Calculated properties

Q: What does DFT-r2SCAN give for vanadium substituting for Hf in HfO2 (P42/nmc) (with 12.5% vanadium)?
A: The M_tot per cell is 1 Bohr magnetons and the maximum atom-resolved spin moment is 0.844 Bohr magnetons.

Q: What does SOGGA give for a neutral Ti antisite on the Ga site in Ti5Ga2C3 (R-3m) (calculated in a cell of 40 atoms)?
A: The DOS near EF (about ±0.4 eV) is 0.426 states/eV per atom.

Task: estimate the EV93 result for a neutral O vacancy in MgMnTeO6 (P312) (27-atom cell) (remark: not the ground state).
Answer: M_tot per cell 8.996 Bohr magnetons and maximum atom-resolved spin moment 2.949 Bohr magnetons

Task: estimate the DFT-PBEsol result for Zn2Hg2STe3 (Cm).
Answer: unit cell dimension a 7.489 Å, lattice constant b 4.333 Å, cell parameter along the c axis 14.27 Å, D_calc 6.792 g/cm3, mean nearest-neighbour (NN) spacing 2.603 Å and mean interatomic distance between sulfur and its 4 nearest neighbouring atoms 2.590 Å

Q: What does DFT-r2SCAN give for a (0001) slab of Mn3Ge (P63/mmc) (film thickness 4.1 Å)?
A: The magnetization M is 2.15 Bohr magnetons per atom.

Q: What does PET-OMat-S (machine-learned potential) give for Ta substituting for Zr in MgZrAuAg (F-43m) (substitution level 1/8)?
A: The substitution energy E_sub is 1.68 eV.

Q: What does DFT-PBEsol give for a neutral Hf antisite on the Ge site in Hf2NbGe (P4/mmm) (32-atom supercell, elemental reference states)?
A: The formation energy is 2.20 eV.

Q: What does DFT-HSE06 give for Zr substituting for Ta in TaNbMo2C2 (P3m1) (1 in 4)?
A: The substitution energy E_sub is 0.00 eV.

Task: estimate the DFT-HSE06 result for Ag substituting for Mg in Mg4P6N12S (I-43m) (12.5% Ag).
Answer: calculated largest eigenvalue gap in the neighborhood of the Fermi level 5.309 eV, calculated E_gap (HOMO-LUMO) 0.000 eV, M_tot per cell 1 Bohr magnetons and maximum atom-resolved spin moment 0.276 Bohr magnetons

Task: estimate the DFT-HSE06 result for a (11-20) slab of SrMg2As2 (P-3m1) (film thickness 4.4 Å).
Answer: calculated energy gap 2.02 eV

Task: estimate the optB88-vdW result for a neutral vacancy on the As sublattice (site 3 of 3) in Ga6AlAs5Sb2 (I-4m2) (calculated in a cell of 28 atoms) (remark: doubtful).
Answer: M_tot per cell 0.292 Bohr magnetons and maximum atom-resolved spin moment 0.049 Bohr magnetons

Task: estimate the vdW-DF3-opt2 result for the (110) surface of LaNiGe2 (Pnma) (9.0 Å film).
Answer: WF 3.94 eV

Q: What does DFT-r2SCAN give for a (10-10) slab of TiPo (P63/mmc) (film thickness 12.9 Å)?
A: The mean nearest-neighbour (NN) spacing is 2.888 Å, the slab thickness between the outermost nuclei is 13.10 Å and the minimum interatomic distance is 2.874 Å.

Task: estimate the DFT-PBEsol result for the (100) surface of BaZnGe3 (I4mm) (7.1 Å film).
Answer: surface energy σ 0.57 J/m²

Task: estimate the r²SCAN+rVV10 result for the (100) surface of Ni5O8 (C2/m) (9.0 Å film) (remark: not the ground state).
Answer: surface energy σ 0.95 J/m²

Task: estimate the HSE06+D3(BJ) result for Sn substituting for Sb in SbSeCl (R-3m) (1 in 8) (remark: doubtful).
Answer: calculated largest eigenvalue gap in the neighborhood of the Fermi level 0.457 eV, M_tot per cell 0.500 Bohr magnetons and maximum atom-resolved spin moment 0.143 Bohr magnetons

Task: estimate the DFT-PBEsol result for SrHfP2 (R3m).
Answer: DOS near EF (about ±0.4 eV) 0.201 states/eV per atom

Task: estimate the r²SCAN+rVV10 result for P substituting for O (site 1 of 3) in Ruddlesden–Popper Sr3Ti2O7 (substitution level 1/28).
Answer: M_tot per cell 1 Bohr magnetons and maximum atom-resolved spin moment 0.443 Bohr magnetons

Q: What does OFR2 give for RbPtF6 (R-3m)?
A: The DOS near EF (about ±0.4 eV) is 0.942 states/eV per atom.

Task: estimate the DFT-r2SCAN result for CaCuGa2Si (C2).
Answer: unit cell dimension a 5.790 Å, lattice constant b 10.54 Å, cell parameter along the c axis 4.047 Å, D_calc 5.095 g/cm3, mean nearest-neighbour (NN) spacing 2.583 Å and mean interatomic distance between silicon and its 5 nearest neighbouring atoms 2.459 Å

Task: estimate the DFT-r2SCAN result for a (10-10) slab of K2AlF6 (P-3m1) (film thickness 9.7 Å).
Answer: mean nearest-neighbour (NN) spacing 2.006 Å, slab thickness between the outermost nuclei 7.753 Å and minimum interatomic distance 1.794 Å

Task: estimate the DFT (LDA) result for a (100) slab of BiCoO3 (Pnma) (film thickness 10.9 Å).
Answer: EA 5.04 eV

Q: What does DFT-r2SCAN give for a (11-20) slab of CdGeTeO6 (P312) (film thickness 5.1 Å)?
A: The mean nearest-neighbour (NN) spacing is 1.837 Å, the slab thickness between the outermost nuclei is 4.739 Å and the minimum interatomic distance is 1.682 Å.

Q: What does r²SCAN+SOC give for a neutral vacancy on the Pd sublattice (next to 4 Mg and 8 Pd) in MgNbPd6 (P4/mmm) (calculated in a cell of 32 atoms)?
A: The DOS near EF (about ±0.4 eV) is 0.432 states/eV per atom.

Task: estimate the r²SCAN+SOC result for a neutral Pt vacancy (next to 7 Ag and 5 Pt) in Pt7Ag5 (P2/m) (24-atom cell, Pt-rich) (remark: doubtful: it includes the strain energy of another functional's geometry).
Answer: formation energy 0.86 eV

Task: estimate the DFT-r2SCAN result for the (10-11) surface of AgCu2Sn4 (R-3m) (11.2 Å film).
Answer: WF 4.32 eV

Q: What does DFT (LDA) give for a nanosheet of Hf2SnS5Se (Cm) (2 monolayers) (remark: doubtful)?
A: The EA is 5.87 eV.

Task: estimate the DFT-PBEsol result for La2ScPd4Sb3 (C222).
Answer: DOS near EF (about ±0.4 eV) 0.530 states/eV per atom

Q: What does SevenNet-l3i5 (machine-learned potential) give for CoPt3Ni2 (C2/m)?
A: The lowest zone-center optical phonon frequency (negative if imaginary) is 12.10 1/cm.

Task: estimate the r²SCAN+SOC result for Nb5Mo4Al (P4/mmm).
Answer: DOS near EF (about ±0.2 eV) 0.524 states/eV per atom

Q: What does DFT-HSE06 give for Ca3Ag6Sn5Si (Fmm2)?
A: The DOS near EF (about ±0.4 eV) is 0.296 states/eV per atom and the mixing energy relative to CaAg2Si2 and CaAg2Sn2 in the I4/mmm structure is 11.52 meV atom⁻¹.

Task: estimate the DFT-r2SCAN result for neutral C in an interstitial position in Pt9Sn2Bi (P4/mmm) (calculated in a cell of 24 atoms).
Answer: displacement d_max of the most displaced host atom 0.992 Å